DFT results

r2SCAN predicts that a neutral missing Ti atom in GaTi3 (No. 223) (32-atom supercell) has a mean outward relaxation of the nearest neighbours around the defect of -0.008 Å and a displacement d_max of the most displaced host atom of 0.183 Å.
r2SCAN gives a neutral Sc vacancy in Ba2ScFeO6 (Fm-3m) (40-atom cell) (remark: not the ground state) a mean outward relaxation of the nearest neighbours around the defect of 0.102 Å and a displacement d_max of the most displaced host atom of 0.102 Å.
r2SCAN gives a neutral missing Mn atom (site 2 of 4) in IrMn8Nb3 (No. 156) (36-atom supercell) (remark: doubtful) a mean outward relaxation of the nearest neighbours around the defect of -0.111 Å and a displacement d_max of the most displaced host atom of 0.118 Å.
r2SCAN predicts that a neutral N vacancy (next to 4 Al) in AlBN2 (P-4m2) (32-atom cell) has a mean outward relaxation of the nearest neighbours around the defect of -0.036 Å and a displacement d_max of the most displaced host atom of 0.087 Å.
r2SCAN gives a neutral missing Zn atom in ZnCa3O4 (No. 65) (32-atom supercell) a mean outward relaxation of the nearest neighbours around the defect of 0.240 Å and a displacement d_max of the most displaced host atom of 0.293 Å.
r2SCAN gives a neutral missing Pd atom (15-fold site) in Al3Pd5 (No. 193) (32-atom supercell) a mean outward relaxation of the nearest neighbours around the defect of -0.009 Å and a displacement d_max of the most displaced host atom of 0.215 Å.
r2SCAN gives a neutral Pt antisite on the P site in PtSc6P2Se3 (No. 2) (36-atom supercell) a mean outward relaxation of the nearest neighbours around the defect of 0.042 Å and a displacement d_max of the most displaced host atom of 0.525 Å.
r2SCAN predicts that a neutral missing Co atom in CoRh7 (No. 225) (32-atom supercell) (remark: not the ground state) has a mean outward relaxation of the nearest neighbours around the defect of -0.011 Å and a displacement d_max of the most displaced host atom of 0.011 Å.
PBEsol predicts that a neutral Bi vacancy in PtPdAuBi (F-43m) (32-atom cell) has a mean outward relaxation of the nearest neighbours around the defect of -0.390 Å and a displacement d_max of the most displaced host atom of 2.715 Å.
r2SCAN predicts that a neutral missing Fr atom in MgFr2S2 (No. 72) (30-atom supercell) has a mean outward relaxation of the nearest neighbours around the defect of -0.050 Å and a displacement d_max of the most displaced host atom of 0.420 Å.
r2SCAN predicts that a neutral missing N atom (site 3 of 4) in ordered Zr0.875Ti0.125N (No. 123) (32-atom supercell) has a mean outward relaxation of the nearest neighbours around the defect of 0.051 Å and a displacement d_max of the most displaced host atom of 0.108 Å.
r2SCAN gives a neutral Rh antisite on the Nb site in Rh5NbSi (No. 123) (28-atom supercell) a mean outward relaxation of the nearest neighbours around the defect of -0.023 Å and a displacement d_max of the most displaced host atom of 0.042 Å.
r2SCAN predicts that a neutral missing Zr atom (site 2 of 2) in ordered Hf0.25Zr0.75Co (No. 47) (32-atom supercell) has a mean outward relaxation of the nearest neighbours around the defect of 0.369 Å and a displacement d_max of the most displaced host atom of 0.604 Å.
r2SCAN gives a neutral Ir vacancy in TiMnIrGe (F-43m) (32-atom cell) (remark: doubtful) a mean outward relaxation of the nearest neighbours around the defect of -0.206 Å and a displacement d_max of the most displaced host atom of 0.345 Å.
r2SCAN predicts that a neutral missing Mo atom (next to 8 Mo) in Mo5Ta3 (No. 229) (32-atom supercell) has a mean outward relaxation of the nearest neighbours around the defect of -0.011 Å and a displacement d_max of the most displaced host atom of 0.011 Å.
r2SCAN gives a neutral C antisite on the N site in Ta2CN (No. 187) (32-atom supercell) a mean outward relaxation of the nearest neighbours around the defect of -0.010 Å and a displacement d_max of the most displaced host atom of 0.015 Å.
r2SCAN gives a neutral missing Ba atom (4-fold site) in GaAuBa3 (No. 69) (30-atom supercell) a mean outward relaxation of the nearest neighbours around the defect of 0.107 Å and a displacement d_max of the most displaced host atom of 0.751 Å.
r2SCAN gives a neutral missing Hf atom (site 3 of 4) in ordered Hf0.75Ti0.25N (No. 12) (48-atom supercell) a mean outward relaxation of the nearest neighbours around the defect of 0.057 Å and a displacement d_max of the most displaced host atom of 0.146 Å.
r2SCAN predicts that a neutral missing Pd atom (next to 1 Al, 6 Pd and 7 Sc) in AlPd3Sc2 (No. 164) (48-atom supercell) has a mean outward relaxation of the nearest neighbours around the defect of -0.017 Å and a displacement d_max of the most displaced host atom of 0.056 Å.
r2SCAN predicts that a neutral missing Te atom (site 3 of 4) in ordered Hg0.25Zn0.75Te (No. 6) (32-atom supercell) has a mean outward relaxation of the nearest neighbours around the defect of -0.367 Å and a displacement d_max of the most displaced host atom of 2.780 Å.
r2SCAN+rVV10 gives a neutral missing Nb atom in WNbTe4 (No. 164) (48-atom supercell) a mean outward relaxation of the nearest neighbours around the defect of 0.030 Å.
r2SCAN gives a neutral Cr vacancy in TaWCr4 (F-43m) (24-atom cell) a mean outward relaxation of the nearest neighbours around the defect of -0.092 Å and a displacement d_max of the most displaced host atom of 0.098 Å.
r2SCAN predicts that a neutral missing C atom (next to 4 Si) in Ti2Si3C5 (No. 44) (50-atom supercell) has a mean outward relaxation of the nearest neighbours around the defect of 0.211 Å and a displacement d_max of the most displaced host atom of 0.352 Å.
r2SCAN predicts that a neutral missing Si atom in VTi2Si2Ge (No. 65) (36-atom supercell) has a mean outward relaxation of the nearest neighbours around the defect of -0.032 Å and a displacement d_max of the most displaced host atom of 0.128 Å.
r2SCAN gives a neutral missing Ga atom (site 2 of 6) in Ga6NP5 (No. 156) (48-atom supercell) a mean outward relaxation of the nearest neighbours around the defect of -0.143 Å and a displacement d_max of the most displaced host atom of 0.159 Å.
r2SCAN predicts that a neutral Sr-on-Mg antisite in Sr6Mg2N (Fm-3m) (36-atom cell) has a mean outward relaxation of the nearest neighbours around the defect of 0.144 Å and a displacement d_max of the most displaced host atom of 0.144 Å.
r2SCAN predicts that a neutral missing Ag atom in ZnAg2La5 (No. 140) (32-atom supercell) has a mean outward relaxation of the nearest neighbours around the defect of -0.078 Å and a displacement d_max of the most displaced host atom of 0.238 Å.
r2SCAN gives a neutral missing Mo atom in ordered W0.75Mo0.25N (No. 31) (32-atom supercell) a mean outward relaxation of the nearest neighbours around the defect of 0.026 Å and a displacement d_max of the most displaced host atom of 0.098 Å.
r2SCAN gives a neutral missing Al atom (site 1 of 3) in Al7Ag2CaSr2 (No. 12) (36-atom supercell) a mean outward relaxation of the nearest neighbours around the defect of 0.051 Å and a displacement d_max of the most displaced host atom of 0.117 Å.
r2SCAN predicts that a neutral Se antisite on the Hg site (next to 4 Te) in ZnHg2SeTe2 (No. 156) (24-atom supercell) has a mean outward relaxation of the nearest neighbours around the defect of 0.022 Å and a displacement d_max of the most displaced host atom of 0.772 Å.
r2SCAN gives a neutral missing Nb atom (site 3 of 5) in PtFeNb14 (No. 123) (32-atom supercell) a mean outward relaxation of the nearest neighbours around the defect of -0.092 Å and a displacement d_max of the most displaced host atom of 0.095 Å.
r2SCAN gives a neutral missing Ti atom in Ta5TiC3 (No. 146) (36-atom supercell) a mean outward relaxation of the nearest neighbours around the defect of 0.065 Å and a displacement d_max of the most displaced host atom of 0.068 Å.